With LAK ΔSCF on r²SCAN geometries, we obtain for a hydroxyl's O at interstitial H (charge +1) in amorphous InGaZnO4 with a low mass density of 4.75 g cm⁻³ (remark: a learned potential made the glass; without the cell's charged background, about 0.2 eV higher per unit of positive charge; some sites aren't minima in HSE06; some sites include a lasting rearrangement of the glass) a site-averaged oxygen 1s core-electron binding energy shift (ΔCEBE) for the 3 sites bonded to 2 indium and 1 zinc atoms, relative to the oxygen mean in the defect-free film of 1.71 eV, a mean O 1s core-level binding-energy shift over the 3 sites bonded to 3 In (relative to the O mean in the defect-free film) of 2.04 eV, a site-averaged oxygen 1s core-electron binding energy shift (ΔCEBE) for the 3 sites bonded to 1 indium and 1 gallium atoms, relative to the oxygen mean in the defect-free film of 2.03 eV, an O 1s BE shift vs. the defect-free film's O mean (average of the 3 sites with 1 In, 1 Ga, and 1 Zn nearest neighbors) of 2.09 eV and a site-averaged oxygen 1s core-electron binding energy shift (ΔCEBE) for the 7 sites bonded to 1 indium and 2 zinc atoms, relative to the oxygen mean in the defect-free film of 1.69 eV.